{"compound": "free pair of neutral calcium and zinc atoms", "system": "lowest electronic state found, classical scattering by the repulsive part of the potential, Zn striking Ca at rest, by laboratory energy", "method": "scalar-relativistic r2SCAN", "remark": "not checked against measurements", "nuclear stopping cross section per target atom at a projectile energy of 263 eV [eV Å²]": 428, "nuclear stopping cross section per target atom at a projectile energy of 789 eV [eV Å²]": 744, "nuclear stopping cross section per target atom at a projectile energy of 2631 eV [eV Å²]": 1280, "nuclear stopping cross section per target atom at a projectile energy of 7894 eV [eV Å²]": 1930}
{"compound": "Br-covered Si(100) at 1.7 Br atoms/nm², starting from the clean p(2×2) buckled-dimer surface", "system": "removal of one surface atom as SiBr(g), 1.18 nm² cell", "method": "rev-vdW-DF2//r2SCAN+rVV10", "remark": "not checked against measurements; an upper bound", "lowest removal energy found among the sites, with any ligands supplied by the surface [eV]": 5.44}
{"compound": "monoclinic (P21/c) HfO2 with Te on 12.5% of the cation sites", "system": "stress-free, one quasi-random Hf28Te4O64 cell", "method": "HSE06 on r2SCAN+rVV10 geometries", "remark": "not checked against measurements", "total energy difference with respect to the polar Pca2_1 polymorph [meV per formula unit]": -73.6}
{"compound": "an extra O atom in amorphous Ta4N5", "system": "mean over cells, without zero-point energy", "method": "DFT (r2SCAN)", "remark": "not checked against measurements; a most stable site has a host atom moved to another place, and a lower one may have been missed; a learned potential made the glass", "solution energy per atom at the energetically most favourable site, relative to spin-triplet O2(g) [eV]": -4.41}
{"compound": "low-density a-InGaZnO4 (ρ = 4.75 g/cm³)", "system": "O atom (bonded to 2 In and 1 Zn; 3.94 Å from the defect) at interstitial H (charge -1; as H on metal; nearest metals Ga at 1.7 Å, Zn at 1.7 Å, Zn at 3.4 Å, In at 3.6 Å and Zn at 3.6 Å)", "method": "DFT (r2SCAN)", "remark": "not checked against measurements; a learned potential made the glass; usually not the lowest form at this charge; without the cell's charged background, about 0.2 eV higher per unit of positive charge; with the core hole its sign may differ", "initial-state contribution to the O 1s binding energy shift from the average over O atoms in the defect-free film [eV]": -0.73, "initial-state O 1s core-level shift (CLS) from the same atom's binding energy in the pristine structure [eV]": -0.08}
{"compound": "bare tungsten(110)", "system": "reaction Hhfac → C5HF6O2* + H* (by C-H scission; Hhfac = hexafluoroacetylacetone (enol)), 1.13 nm² cell", "method": "optB88-vdW//r2SCAN+rVV10", "remark": "r2SCAN+rVV10 missed its lab check on barriers", "ETS − EIS, with the adsorbed state as initial state (IS) [eV]": 1.27, "ΔETS (vs. separated reactants) [eV]": -1.92}
{"compound": "amorphous In-Ga oxide (In:Ga = 1:2)", "system": "In atom (bonded to 5 O; 2.71 Å from the defect) at an O vacancy (charge +2; the missing O was bonded to 1 In and 2 Ga; nearest metals Ga at 1.8 Å, Ga at 2.2 Å, In at 2.7 Å, Ga at 3.5 Å and Ga at 3.5 Å)", "method": "DFT (r2SCAN)", "remark": "not checked against measurements; a learned potential made the glass; includes a lasting rearrangement of the glass; without the cell's charged background, about 0.2 eV higher per unit of positive charge; with the core hole its sign may differ", "initial-state contribution to the In 1s binding energy shift from the average over In atoms in the defect-free film [eV]": -0.08, "initial-state In 1s core-level shift (CLS) from the same atom's binding energy in the pristine structure [eV]": 0.03}
{"compound": "CH3CHCH2* → CH3CHCH* + H* on the Si-terminated C54-TiSi2(111) surface", "method": "rev-vdW-DF2", "remark": "not checked against measurements", "ΔrE for separately adsorbed species [eV]": 0.00}
{"compound": "perovskite SrTiO3 with 4 Ti replaced by Zr in a supercell of 8 formula units", "system": "one quasi-random cell, stress-free, space group Cc, pseudocubic axes a ≤ b ≤ c, single domain at 0 K and fixed strain", "method": "r2SCAN+rVV10 with PBEsol's Born charges and ε∞", "remark": "this method missed its lab check; the cell is polar, so this may be a frozen ferroelectric's response; omits the quantum motion that keeps real SrTiO3 non-polar", "orientationally averaged static dielectric constant": 63.7, "a-axis static dielectric constant": 70.5, "b-axis static dielectric constant": 60.3, "static permittivity εc": 60.3}
{"compound": "cubic MgO", "space_group": "Fm-3m, #225", "system": "vacancy–Li defect pair (V_Mg–Li_Mg), in its lowest form at each charge", "method": "hybrid DFT (HSE06)", "remark": "the supercell may bias an open shell's anisotropy; not checked against measurements", "defect level E(0/-1) − Ev, hydrostatic strain with ΔV/V₀ = -1.5% [eV]": 1.219, "defect level E(0/-1) − Ev, hydrostatic strain with ΔV/V₀ = +1.5% [eV]": 1.286, "thermodynamic transition level 0/-1 above the valence band edge for -2% biaxial strain on (001), in the most stable defect orientation [eV]": 1.267, "defect level E(0/-1) − Ev in the most stable orientation, uniaxially stressed along [110] to -1% strain [eV]": 1.266, "defect level E(0/-1) − Ev in the most stable orientation, uniaxially stressed along [110] to +1% strain [eV]": 1.225}
{"compound": "Hf2Si2O5N2 in non-crystalline form", "system": "reaction Si-N + H2O → Si-OH + H-N of one molecule with one Si-N bond, at one 1.7 Å bond picked as typical, with the attacked Si bonded to 2 O and 2 N, and the leaving N to 3 Si at angles of 122° and 123° to the bond", "method": "transition-state theory on r2SCAN+rVV10", "remark": "not checked against measurements; a learned potential made the glass; other bonds change too; may be several orders of magnitude too high; the search is unsure in glasses with a metal; the highest of 2 saddles; includes the molecule's move from another atom, where it may react more easily; rough, as the saddle's unstable mode wasn't resolved; the attacked bond doesn't fully break; a higher saddle may lie on the way; no tunnelling or back reaction", "log10 of the rate constant in s⁻¹ from the pre-reaction complex at 25 °C": -33.6}
{"compound": "amorphous Al2O3 with 7.2 OH per nm²", "system": "C atom (bonded to H and 2 N; one of 2 alike) of intact adsorbed 1,2,4-triazole, coverage 0.90 per nm²", "method": "r2SCAN ΔSCF on r2SCAN+rVV10 geometries", "remark": "not checked against measurements; one small patch, and a learned potential made the glass; the surface is metastable, as it has a lower form", "initial-state part of the C 1s shift (relative to C bonded to H and 2 N in gaseous triazole, 1.32 and 1.36 Å from its heavy neighbours) [eV]": 1.04}